[PBE] RuCo3GeSi3 (space group R3, no. 146), Pt_{Ru} defect, on 1 of 4 sublattice sites (remark: doubtful): density of states within about 0.4 eV of the Fermi energy = 0.471 states/eV per atom, spin polarisation near the Fermi level = -14.23 %
[PBEsol] LaNi2B2C (space group I4/mmm, no. 139), Ni_{B}^0 defect, 30 atoms/cell: density of states within about 0.4 eV of the Fermi energy = 0.395 states/eV per atom
[LDA (VWN)] Nb3VSe4Te4 (space group P3m1, no. 156): density of states within about 0.4 eV of the Fermi energy = 0.778 states/eV per atom, spin polarisation near the Fermi level = -0.96 %, largest single-site spin moment (m_max) = 0.199 μ_B
[LDA] TiTaNb2N4 (space group P3m1, no. 156), +1.5% biaxial strain in the (0001) plane: density of states within about 0.4 eV of the Fermi energy = 0.320 states/eV per atom